First-principles data

The 14 O atoms (those within 4 Å of the defect) at an O vacancy holding one H (charge -1; as H on metal; the missing O was bonded to 1 Ga and 3 Zn; nearest metals Zn at 2.0 Å, Ga at 2.2 Å, Zn at 2.5 Å, Zn at 2.5 Å and Zn at 2.7 Å) in low-density amorphous InGaZnO4 (5.53 g/cm³) was studied in r2SCAN (remark: not checked against measurements; a learned potential made the glass; it may ionize in a larger cell; metals trap two of the electrons, and in HSE06 such forms are almost never as stable as charge +1; without the cell's charged background, about 0.2 eV higher per unit of positive charge), where its mean initial-state O 1s binding-energy shift (relative to the same atoms without the defect) equals 0.05 eV.